Computed values

[PBEsol ΔSCF on r2SCAN+rVV10 geometries] clean Ge(100)-p(2×2) surface with asymmetric dimers, C atom (in CH3; bonded to 3 H, and to Ge of the surface) of the adsorbed product of the step AlMe2(OiPr) → AlMe(OiPr)* + Me*, 0.78 nm⁻² coverage (remark: not checked against measurements; the product may have lower forms): core-level C 1s binding-energy shift (relative to C bonded to 3 H and Al in gaseous AlMe2(OiPr)) = -1.04 eV
[r2SCAN] Ti2CN in I41/amd, interstitial V, an ordered alloy (remark: not checked against measurements): solution energy (against bulk V) = 7.42 eV
[transition-state theory on HSE06-D3(BJ)//r2SCAN+rVV10] hydroxylated α-Al2O3(0001), with 15.3 bridging OH per nm², reaction O-H* + VCl4 → O-VCl3* + HCl (first ligand exchange), 1.37 nm² cell (remark: r2SCAN+rVV10 missed its lab check on barriers; other bonds change too): log10 of the rate constant of crossing the barrier in s⁻¹ (from the adsorbed state, 100 °C) = -3.0, log10 of the rate constant of crossing the barrier in s⁻¹ (from the adsorbed state, 200 °C) = 0.4, log10 of the rate constant of crossing the barrier in s⁻¹ (from the adsorbed state, 300 °C) = 2.6, log10 of the rate constant of crossing the barrier in s⁻¹ (from the adsorbed state, 400 °C) = 4.2
[HSE06] hafnium zirconate in No. 7, silicon–carbon complex (Si_Hf–C_O), polar orthorhombic polymorph, (001) planes occupied alternately by hafnium and zirconium, net charge -1, electron spin 1/2, at the oxygen position averaging 2.19 Å from 2 Hf and 2 Zr, symmetry close to C1 (remark: this charge is never the stable one): net spin on all the C atoms = 0.70 electrons, net spin on all the Hf atoms = 0.04 electrons, net spin on all the O atoms = 0.18 electrons, net spin on all the Si atoms = 0.00 electrons, net spin on all the Zr atoms = 0.07 electrons
[optB88-vdW//rev-vdW-DF2] SiHCl2 adsorbed on Ni/Si-terminated NiSi(111) precovered with 1.3 iPr-amd per nm², 1.54 nm² cell, iPr-amd: N,N'-diisopropylacetamidinate (remark: the same calculation in rev-vdW-DF2 missed its lab check on clean surfaces): formation energy (against HCl(g), SiH4(g) and H2(g)) = -2.76 eV
[RPBE ΔSCF on r2SCAN+rVV10 geometries] bare Ta(110), surface Ta atom (bonded to H and 10 Ta, and to P of the adsorbate; 0.1 Å above the adsorbate-free surface's top heavy atom; Ta-Ta 2.86 to 3.31 Å, Ta-adsorbate P 2.61 Å) beside reacted PH3 (split into P (on Ta) and 3 × H (on Ta)), coverage 0.81 per nm² (remark: its lab check passed, but had no case like this; other products may be lower): core-level Ta 4f7/2 binding energy (from the Fermi level, calibrated to one measured line) = 22.15 eV, core-level Ta 4f7/2 binding-energy shift (relative to the substrate's own line) = 0.58 eV
[HSE06 (relaxed in HSE06)] interstitial H in non-crystalline In-Zn oxide of metal ratio In:Zn = 1:2, realization no. 5 of the 156-atom cell, electron chemical potential at the CBM, atomic reference ½H₂ (remark: a learned potential made the glass; not checked against measurements; includes a lasting rearrangement of the glass): formation energy at the most stable site (charge -1, as a hydroxyl beside two trapped electrons) = 0.20 eV
[LC-ωPBE-D3(BJ)/SMD//B3LYP-D4] hydrolytic cleavage in water of the silicon–chlorine bond on a halogen-etched silicon surface modeled as a Si(SiH₃)₃–Cl cluster, associative pathway in pure water, 4 extra explicit H2O (remark: this method missed its lab check): Gibbs energy barrier at 25 °C (largest rise from the reactants or any minimum reached first) = 31.6 kJ/mol, log10 of the Eyring rate per bond in s⁻¹ (25 °C, in pure water) = 7.3
[transition-state theory on PBEsol] gold adatom on rhodium (110) (remark: the same calculation in r2SCAN+rVV10 missed its lab check on barriers): rate per path of hopping in the easiest direction (25 °C) = 68 s⁻¹, rate per path of hopping in the easiest direction (100 °C) = 8300 s⁻¹, rate per path of hopping in the easiest direction (250 °C) = 2e+06 s⁻¹, rate per path of hopping in the easiest direction (400 °C) = 4.2e+07 s⁻¹
[r2SCAN] gallium zinc oxide (amorphous, 1 Ga per 1 Zn), Ga atom (bonded to 4 O; 3.24 Å from the defect) at an O vacancy holding one H (charge +1; as H on metal; the missing O was bonded to 1 Ga and 2 Zn; nearest metals Zn at 2.0 Å, Ga at 2.1 Å, Zn at 2.3 Å, Ga at 2.9 Å and Ga at 3.2 Å) (remark: such values missed their lab check; a learned potential made the glass; the sign means little, as η is near 1): quadrupole coupling C_Q of ⁷¹Ga = -12.0 MHz, field-gradient asymmetry η = 0.92
[r2SCAN with a full core hole] amorphous Ga-Zn oxide (Ga:Zn = 5:1), O atom (neighbours Ga at 1.86 Å (which has 4 O), Ga at 1.90 Å (5 O), Ga at 1.99 Å (5 O)), defect-free, quenched sample 5, 1 eV broadening, energy scale calibrated to ZnO's measured peak (remark: such values missed their lab check; a learned potential made the glass): onset of the O K-edge absorption (where the cross-section reaches 0.25 Mb) = 533.02 eV, centroid of the O K-edge absorption (over 528 to 548 eV) = 538.72 eV, peak energy of the O K-edge absorption (1st of 5 peaks) = 534.5 eV, peak energy of the O K-edge absorption (2nd of 5 peaks) = 536.5 eV, peak energy of the O K-edge absorption (3rd of 5 peaks) = 540.2 eV, peak energy of the O K-edge absorption (4th of 5 peaks) = 542.8 eV
[LDA on PBEsol geometries] elemental ruthenium in No. 194, randomly placed Mo atoms on Ru sites, concentration of 6.2 per 100 host sites: density of states at the Fermi level = 0.77 states/(eV atom)
[HSE06 on r2SCAN+rVV10 geometries] Mg-Ge co-doped wurtzite AlN with 4.17% Mg and 4.17% Ge on the cation sites, stress-free, one Al₄₄Mg₂Ge₂N₄₈ SQS, homogeneous ferroelectric reversal along the path through the layered-hexagonal nonpolar reference: calculated band gap (at the transition state) = 4.1 eV
[r2SCAN] amorphous In-Ga-Zn oxide (In:Ga:Zn = 10:1:1), 105 O atoms, defect-free, quenched sample 6 (remark: not checked against measurements; a learned potential made the glass): standard deviation over atoms of the initial-state O 1s shift = 0.33 eV, lowest initial-state O 1s binding-energy shift (relative to their mean) = -0.77 eV, highest initial-state O 1s binding-energy shift (relative to their mean) = 0.90 eV
[r2SCAN+rVV10] bare Al(111) surface, surface Al atom (bonded to 8 Al, and to F of the adsorbate; 0.1 Å above the adsorbate-free surface's top heavy atom) beside the adsorbed product of the step WF5* → WF4* + F* (earlier: WF6 dissociates at its bond to F), 0.91 nm⁻² coverage (remark: not fully relaxed in its magnetic state; may be in another magnetic state; the product may have lower forms): shortest bond length Al-Al = 2.77 Å, longest bond length Al-Al = 2.92 Å, bond length Al-F (to the adsorbate) = 1.95 Å
[rev-vdW-DF2] Ir(CO)* dissociation to Ir* + CO* on the Si-terminated (011) surface of IrSi, axes ordered b < a < c, with a precoverage of 15.3 Si per nm², surface cell area 1.57 nm² (remark: this method missed its lab check on clean surfaces' barriers; the surface itself rearranges; the layer rearranges into a lower form than its reference; an adsorbed state may be short-lived; the barrier may be far too high, as the path may not begin at the reactant's lowest pose; the layer is metastable; only an estimate, as no saddle converged): activation barrier from the adsorbed reactant = 0.49 eV
[HSE06+rVV10 on r2SCAN+rVV10 geometries] one Re atom on free-standing monolayer 1H-MoSe2 with one Se vacancy in the upper face (remark: the same calculation in r2SCAN+rVV10 missed its lab check; the top is a crossing of two electronic states): energy relative to the free atom (at the transition state for passing through) = -1.06 eV, energy relative to an adatom on the pristine sheet (at the transition state for passing through) = -0.05 eV
[PBEsol on r2SCAN+rVV10 geometries] (001)-oriented polar orthorhombic ZrO₂ (space group Pca2_1) between short-circuited (0001)-oriented hafnium electrodes, film thickness: 8 cation planes, electrodes: hcp Hf strained to the film, interfaces: abrupt, single domain, P reference: cubic fluorite (remark: the same calculation in r2SCAN+rVV10 missed its lab check; includes any change in the interface's bonding): change in the electron barrier on polarization switching (pointing away from the electrode minus toward it) = 0.15 eV
[LAK ΔSCF on r2SCAN geometries] gallium zinc oxide (amorphous, 1 Ga per 2 Zn), O atom (neighbours Zn at 1.89 Å (which has 4 O), Zn at 1.92 Å (4 O), Zn at 2.00 Å (4 O), Zn at 2.13 Å (3 O); 3.31 Å from the defect) at an O vacancy (charge 0; the missing O was bonded to 1 Ga and 2 Zn; nearest metals Zn at 1.6 Å, Zn at 1.6 Å, Ga at 1.6 Å, Zn at 3.3 Å and Zn at 3.4 Å) (remark: not checked against measurements; a learned potential made the glass): core-level O 1s binding-energy shift (relative to its element's mean in the defect-free film) = -0.19 eV
[r2SCAN+rVV10//rev-vdW-DF2] dissociation of adsorbed SiClI₃ into SiI₃* and Cl* on Si-terminated Mo₅Si₃(110) (remark: the same calculation in rev-vdW-DF2 missed its lab check): activation barrier from the adsorbed reactant = 0.76 eV, energy of the transition state relative to the gas-phase reactant = -1.69 eV
[HSE06] BN in F-43m, O on N's site next to S on N's site, charge +1, spin 1/2, about Cs symmetry, nucleus: B with 4 N at 1.55 to 1.58 Å, 2.3 Å from the atom with the most spin, mean of 2 alike (remark: this charge is never the stable one; in a test radical the isotropic part was over 25% off the all-electron value): isotropic ¹¹B hyperfine coupling a = 13.4 MHz, axial ¹¹B hyperfine coupling b (A∥ = a + 2b) = -0.96 MHz
[HSE06 at r2SCAN's lattice] C in Fd-3m, N on C's site, charge -1, C3v symmetry: mean distance from N to 3 C neighbours (for the defect's N) = 1.438 Å
[PBEsol on r2SCAN geometries] Al₃Ru₂ in No. 139, vacancy-mediated migration of silicon, Si substituting for Ru together with an Ru vacancy as the initial state, whose lowest-energy solute-vacancy complex places Si on an Al site (remark: not checked against measurements; an upper bound; activation energies built on it missed their lab check): migration barrier (within the (001) plane) = 3.19 eV, top of the highest hop in which the guest moves (above the lowest guest-vacancy pair) = 2.87 eV
[HSE06] SiO₂/GaN(11̄00), Ga atom (bonded to 1 H at 1.54 Å and 3 N at 1.96 to 2.01 Å; bonded to the added H; 0.7 Å into the GaN from the interface) at an N vacancy with added 2 H (charge +1; 0.3 Å into the amorphous SiO2 from the interface) in a stack (remark: one small model of the interface; atoms move off their sites; a lower structure may be missing): intrinsic-atomic-orbital (IAO) charge of Ga (ground state) = 0.67 e
[RPBE//r2SCAN+rVV10] (100) facet of AgCl, reaction Ag(py)* + Cl* → Ag vacancy + AgCl(py)(g) (py = pyridine) at a top Ag atom (originally bonded to 4 Cl), 1.81 nm² surface cell (remark: not checked against measurements; the whole slab distorted, so it may not be the real surface): desorption energy of the etch product = -0.18 eV
[LDA] sphalerite-type GaN with Li and Hf occupying 4.17% and 8.33% of the cation sublattice, respectively, zero stress, one Ga₄₂Hf₄Li₂N₄₈ special quasirandom structure (SQS) (remark: not checked against measurements): energy relative to the wurtzite phase = 45.5 meV per formula unit
[ωB97M-V/C-PCM//B3LYP-D4] HF-assisted oxidation by H₂O₂ in water of the Ge-Si bond in a Ge(SiH₃)₃-SiH₃ cluster representing SiGe, 1 mol dm⁻³ preassociated etchant, 3 further water molecules treated explicitly, oxidation in more than one elementary step (remark: this method missed its lab check; in ωB97M-V/SMD it lies below a neighboring minimum, so is no barrier from that side): Gibbs energy of the first transition state relative to the separated reactants (Si-O forms and 2 H transfers, 25 °C) = 108.2 kJ/mol
[r2SCAN+rVV10] layered hexagonal GaN alloyed with Cr (8.33% of the cation sublattice), flat layers imposed, zero stress, one Ga₄₄Cr₄N₄₈ special quasirandom structure (SQS): volume per cation site = 22.10 Å³, c/a ratio = 1.391, net spin moment of the cell (from a start with parallel spins) = 12 μB
[ωB97M-V//r2SCAN+rVV10] alpha-cristobalite SiO₂ (101) surface, single silanol coverage 4.9 /nm², reaction O-Ni(iPr-amd)* + N2H4 → O-Ni(NHNH2)* + HiPr-amd (co-reactant's ligand exchange; following O-H* + Ni(iPr-amd)2 → O-Ni(iPr-amd)* + HiPr-amd; the grafted Ni is bonded to one O and one OH of the surface; iPr-amd = N,N'-diisopropylacetamidinato), 1.63 nm² surface cell (remark: not checked against measurements; the reference surface isn't in its lowest form; the reference surface relaxed to a lower form; the surface rearranged as it relaxed): adsorption energy before reaction (negative if bound) = -1.11 eV, reaction energy (from the separated reactants to the separated products) = 1.67 eV, reaction energy (from the separated reactants to the separated products, at the best site found) = 0.81 eV, reaction energy (from the separated reactants to the adsorbed products, before desorption) = -0.13 eV, desorption energy of the gaseous product = 1.80 eV
[LDA on r2SCAN+rVV10 geometries] (0001)-oriented wurtzite Al₀.₈₆B₀.₁₄N between shorted (111)-oriented aluminum electrodes, 8 cation monolayers, chemically ordered with zigzag rows of the minor cation, single-domain state, abrupt contacts to fcc Al strained onto the film (remark: the same calculation in HSE06 missed its lab check; the electrode is strained by up to 5.2%; an electrode reconstructed): electron barrier (interface that the polarization points away from) = 2.33 eV, electron barrier (interface that the polarization points toward) = 2.35 eV, hole barrier (interface that the polarization points away from) = 2.24 eV, hole barrier (interface that the polarization points toward) = 2.21 eV
[ωB97M-V/C-PCM//B3LYP-D4] aqueous cleavage of the Ge-Ge bond of Ge(OGeH3)2(GeH3)-GeH3 (a cluster model of germanium under its native oxide) by F⁻, direct reaction in 1 M etchant without forming an adduct, 3 extra explicit solvent waters (remark: this method missed its lab check): Gibbs energy of the reactant complex relative to the separated reactants (25 °C) = 42.8 kJ/mol, Gibbs energy of the first intermediate relative to the separated reactants (with the bond broken and a new group on the center, 25 °C) = 97.4 kJ/mol, Gibbs energy of the second intermediate relative to the separated reactants (with the bond broken and a new group on the center, 25 °C) = 93.2 kJ/mol, Gibbs energy of the third transition state relative to the separated reactants (H transfer, 25 °C) = 98.9 kJ/mol, Gibbs energy of the product complex relative to the separated reactants (25 °C) = 12.5 kJ/mol
[B2GP-PLYP-D3(BJ)//ωB97X-D3(BJ)] gas-phase dissociation SbMe2(NHtBu) → SbMe2 + NHtBu (remark: not checked against measurements): bond dissociation energy at 0 K = 2.56 eV